{"compound": "t-ZrO₂ (112) slab in vacuum (P42/nmc, 8 cation layers)", "system": "orientation given for a 3.6 × 3.6 × 5.2 Å bulk cell, 1 × 2 nitrogen atoms replacing 1 × 3 oxygen atoms per 37 Å² cell on each face", "method": "r2SCAN on r2SCAN+rVV10 geometries", "remark": "not checked against measurements", "parent-crystal ΔE vs. bulk monoclinic (P21/c) [meV per cation]": 79.8}
{"compound": "freestanding HfO₂ membrane with (111) faces and 3 cation layers, derived from the polar oIII polymorph (Pca2_1)", "system": "top and bottom surfaces each with 4 adsorbed H₂O per 45 Å² cell, polar direction c", "method": "PBEsol on r2SCAN+rVV10 geometries", "remark": "not checked against measurements", "parent-crystal ΔE vs. bulk monoclinic (P21/c) [meV per cation]": 60.0}